{"compound": "tetragonal LiAgGa2S4", "space_group": "I-4", "method": "r2SCAN+rVV10", "modulus of rigidity [GPa]": 22, "E [GPa]": 60}